{"compound": "BeAg2SnSe4", "space_group": "I-4", "method": "RS-DDH", "theoretical E_gap [eV]": 1.31}
{"compound": "LaSi2Al2", "space_group": "I4/mmm", "system": "on the lattice of LaGa2Al2", "method": "r2SCAN meta-GGA", "near-Fermi-level density of states (DOS, window half-width ≈ 0.2 eV) [states/eV per atom]": 0.502, "unscreened plasma energy averaged over polarisation directions [eV]": 5.205, "basal-plane Drude plasma energy ħω_p [eV]": 4.810, "ω_p ∥ c [eV]": 5.916, "directionally averaged resistivity–mean free path product [10⁻¹⁶ Ω m²]": 12.57, "basal-plane ρλ [10⁻¹⁶ Ω m²]": 14.63}
{"compound": "InGa7Sb8", "space_group": "R3m", "method": "DFT (PBEsol)", "C44 [GPa]": 25.67, "polycrystalline Poisson's ratio ν (Hill average)": 0.262, "estimated Vickers hardness (empirical correlation) [GPa]": 4.266, "speed of sound (longitudinal, polycrystalline) [km/s]": 3.957, "shear sound speed (polycrystalline) [km/s]": 2.248, "θ_D from elastic constants [K]": 241.4}
{"compound": "CuSn4", "space_group": "Ccce", "system": "under uniaxial strain of -2% in the [010] direction", "method": "PET-MAD-S 1.6 (machine-learned potential)", "remark": "doubtful", "strain energy per atom [meV/atom]": 2.655, "uniaxial tensile stress (negative in compression) [GPa]": -1.686}